First-principles data

ωB97M-V//ωB97X-D3(BJ) gives the gas-phase dissociation SiF3(OPh)⁻ → SiF2(OPh) + F⁻ (remark: not checked against measurements; the ion is at best metastable) a dissociation energy at 0 K of 3.34 eV. ωB97M-V//ωB97X-D3(BJ) predicts that the gas-phase dissociation GaMe2(CH2tBu)⁺ → GaMe(CH2tBu) + CH3⁺ (remark: not checked against measurements) has a dissociation energy at 0 K of 4.93 eV. ωB97M-V//ωB97X-D3(BJ) gives the gas-phase dissociation ZrMeF2⁻ → ZrF2 + CH3⁻ (remark: not checked against measurements; a ground state's spin is unsure) a dissociation energy at 0 K of 4.00 eV. ωB97M-V//ωB97X-D3(BJ) gives gas-phase bond cleavage in BH₂(AsH₃)⁺ yielding neutral H and a rearranged isomer of BH(AsH₃)⁺ (remark: not checked against measurements) a dissociation energy at 0 K of 3.97 eV. ωB97M-V//ωB97X-D3(BJ) gives the gas-phase dissociation AlH(NHMe)⁺ → AlH⁺ + NHMe (remark: not checked against measurements) a dissociation energy at 0 K of 4.18 eV. ωB97M-V//ωB97X-D3(BJ) predicts that the dissociation of TaOI₂⁻ into TaOI⁻ and I in the gas phase (remark: not checked against measurements; includes a large, rough spin-orbit shift; a ground state's spin is unsure) has a dissociation energy at 0 K of 3.77 eV. ωB97M-V//ωB97X-D3(BJ) gives the gas-phase formation of Cl⁻ and Ga(OH₂) from the loosely held adduct GaCl(OH₂)⁻ (remark: not checked against measurements) a dissociation energy at 0 K of 1.56 eV. ωB97M-V//ωB97X-D3(BJ) gives gas-phase fragmentation of the GeHI₃⁻ anion to H⁻ and neutral GeI₃ (remark: not checked against measurements) a dissociation energy at 0 K of 4.32 eV. ωB97M-V//ωB97X-D3(BJ) predicts that the gas-phase dissociation of the loosely bound Ni(C₂H₄)(CO)₃⁻ complex into Ni(CO)₃⁻ and C₂H₄ (remark: not checked against measurements) has a dissociation energy at 0 K of 0.10 eV. ωB97M-V//ωB97X-D3(BJ) predicts that the gas-phase dissociation Si(OMe)3(O2CH)⁻ → Si(OMe)3 + O2CH⁻ (remark: not checked against measurements; the ion is at best metastable) has a dissociation energy at 0 K of 1.75 eV. ωB97M-V//ωB97X-D3(BJ) predicts that the gas-phase dissociation RhMe(CO)3⁺ → Rh(CO)3⁺ + CH3 (remark: not checked against measurements) has a dissociation energy at 0 K of 1.64 eV. ωB97M-V//ωB97X-D3(BJ) predicts that the dissociation of gaseous RuFCl₃⁺ into RuFCl₂ and Cl⁺ (remark: not checked against measurements) has a dissociation energy at 0 K of 5.17 eV. ωB97M-V//ωB97X-D3(BJ) gives the gas-phase dissociation SiF(OMe)⁻ → Si(OMe)⁻ + F (remark: not checked against measurements; the ion is at best metastable) a dissociation energy at 0 K of 6.10 eV. ωB97M-V//ωB97X-D3(BJ) predicts that the gas-phase dissociation CuCl(CNMe)⁻ → CuCl + CNMe⁻ (as loosely held pieces) (CNMe: methyl isocyanide) (remark: not checked against measurements) has a dissociation energy at 0 K of 2.84 eV. ωB97M-V//ωB97X-D3(BJ) predicts that the gas-phase dissociation HfCl(NMe2)3⁻ → HfCl(NMe2)2⁻ + NMe2 (remark: not checked against measurements; the ion is at best metastable; a dipole-bound anion wouldn't show in this basis) has a dissociation energy at 0 K of 3.34 eV. ωB97M-V//ωB97X-D3(BJ) predicts that the gas-phase dissociation Sn(nBu)Cl2⁻ → Sn(nBu)Cl + Cl⁻ (remark: not checked against measurements) has a dissociation energy at 0 K of 2.07 eV. ωB97M-V//ωB97X-D3(BJ) gives the gas-phase dissociation ClO3F⁻ → ClO3⁻ + F (remark: not checked against measurements) a dissociation energy at 0 K of 1.29 eV. ωB97M-V//ωB97X-D3(BJ) gives gas-phase cleavage of Ru(CO)₅⁺ into Ru(CO)₄ and CO with charge retention on CO (remark: not checked against measurements) a dissociation energy at 0 K of 8.10 eV. ωB97M-V//ωB97X-D3(BJ) predicts that the gas-phase dissociation BCl⁺ → B + Cl⁺ (remark: not checked against measurements) has a dissociation energy at 0 K of 8.39 eV. ωB97M-V//ωB97X-D3(BJ) gives the gas-phase dissociation MoMeCl4⁺ (rearranged) → MoCl4⁺ + CH3 (remark: not checked against measurements) a dissociation energy at 0 K of 1.92 eV. ωB97M-V//ωB97X-D3(BJ) gives the gas-phase dissociation SbCl2(OEt)⁺ → SbCl2 + OEt⁺ (rearranged) (remark: not checked against measurements; the ion is at best metastable) a dissociation energy at 0 K of -0.33 eV. ωB97M-V//ωB97X-D3(BJ) gives the gas-phase dissociation SiEt2Cl⁺ → SiEtCl + C2H5⁺ (remark: not checked against measurements) a dissociation energy at 0 K of 3.71 eV. ωB97M-V//ωB97X-D3(BJ) predicts that the gas-phase dissociation MoCl4(NMe2)⁻ → MoCl4 + NMe2⁻ (remark: not checked against measurements) has a dissociation energy at 0 K of 4.93 eV. ωB97M-V//ωB97X-D3(BJ) predicts that the gas-phase dissociation GeMe3(NHMe)⁺ → GeMe2(NHMe) + CH3⁺ (remark: not checked against measurements) has a dissociation energy at 0 K of 5.36 eV.